InAs (F-43m) at 6.25% Sn occupancy of the In site (1.1×10²¹ Sn atoms per cm³), ordered neutral dopants, r2SCAN+rVV10 lattice parameters of the pristine host, spin-orbit coupling neglected; r²SCAN (remark: not checked against measurements); free-electron count per dopant: 1
single Na atom on freestanding 1T-HfS$_2$ monolayer with one S vacancy in the top S layer; rev-vdW-DF2 on r²SCAN+rVV10 geometries (remark: the same calculation in r2SCAN+rVV10 missed its lab check); transition-state energy relative to the isolated atom, for passage through the sheet: 1.28 eV; energy relative to an adatom on the pristine sheet at the transition state for passing through: 3.55 eV
SrNi$_2$Ge in P6$_3$/mmc, single-crystalline, (0001) top surface, I ∥ [11$\bar{2}$0], specularity parameter p = 0 at all surfaces; r²SCAN + a Boltzmann size-effect model (remark: not checked against measurements; its bulk resistivity comes from a calculation that missed its lab check); film resistivity ρ at t = 5 nm, T = 295 K: 10.1 μΩ cm; film resistivity ρ at t = 10 nm, T = 295 K: 9.01 μΩ cm; film resistivity ρ at t = 20 nm, T = 295 K: 8.39 μΩ cm
threefold-coordinated Ge atom bonded to two Ge and one O, close to the Al$_2$O$_3$/Ge(001) interface, 0.3 Å into the Ge from interface 2, the lower (001) face of Ge against Al2O3, total charge 0, reaction: Ge• + H2O → Ge-OH + H; r²SCAN (remark: one path at one site in one model; the bonds that change differ from those named; the released atom ends up bonded, not free; only H's modes are counted; not checked against measurements); change in forward barrier height due to zero-point energy, for hydrogen: -0.152 eV; change in forward barrier height due to zero-point energy, deuterated: -0.107 eV; ZPE(transition state) − ZPE(final state) for hydrogen: -0.083 eV; ZPE correction to the reverse activation energy (D): -0.059 eV; ZPE correction to ΔE$_{rxn}$ with ordinary hydrogen (protium): -0.069 eV; zero-point vibrational energy (ZPVE) correction to the energy of reaction, deuterium case: -0.048 eV
solid Ga(C7H13N)Cl2H (C7H13N has SMILES C1CN2CCC1CC2), molecular crystal, space group Pbcm, 4 formula units per primitive cell; rev-vdW-DF2 (remark: this method missed its lab check on differences between like compounds; probably too high, as the crystal has no thermal expansion or disorder); molar sublimation entropy Δ_subS_m(298 K, 1 bar): 192 J/(mol K)
the reaction 8 Al(CH3CH(CH2)CH3)3(g) + 1/2 [Ta(CH3O)5]2(g) → Al3Ta(s) + 5 Al(CH3CH(CH2)CH3)2(CH3O)(g) + 14 CH3C(CH2)CH3(g) + 7 H2(g); rev-vdW-DF2 (remark: this method missed its lab check, putting depositions too far uphill); electronic energy of reaction: 8.84 eV; free energy of reaction, ΔG$_r$, at 200 °C and a partial pressure of 1 bar for each gas: -5.80 eV; free energy of reaction, ΔG$_r$, at 300 °C and a partial pressure of 1 bar for each gas: -8.42 eV; free energy of reaction, ΔG$_r$, at 400 °C and a partial pressure of 1 bar for each gas: -11.05 eV
GaN(0001) (0.75 ML OH and 0.25 ML H$_2$O filling the Ga top sites) + 1.9 HF adsorbed per nm², removal of one surface atom as NH3(g), surface unit cell of 1.05 nm²; r²SCAN+rVV10 (remark: not checked against measurements; an upper bound; the polar slab has an unscreened field; the starting surface has a lower form); lowest removal energy found among the sites, with any ligands supplied by the surface: 2.38 eV
gas-phase reaction SnF2Cl2 → SnF2Cl + Cl; CCSD(T)//PBE0-D3(BJ); ΔH$_{diss}$(298 K) of the bond: 349.6 kJ/mol